Calculated properties

Formula  System  Functional  Remark  Change in work function on coating (the step in the vacuum level, with no band bending) [eV]
clean AlN(10-10) surface  ordered monolayer of the sulfonic acid C6H6O3S (R-SO3H → RSO3* + H*, R = phenyl, H* on a surface anion), Γ = 4.32 molecules nm⁻², 2/cell  r2SCAN+rVV10 on rev-vdW-DF2 geometries  this kind of calculation missed its lab check; such changes were mostly too negative  -1.40
bare wurtzite ZnO(10-10)  ordered monolayer of the phosphonic acid C2H7O3P (R-PO(OH)2 → RPO3H* + H*, R = ethyl, H* on a surface anion), 2.98 molecules per nm², 1 per cell  optB88-vdW on rev-vdW-DF2 geometries  this kind of calculation missed its lab check; such changes were mostly too negative  -0.59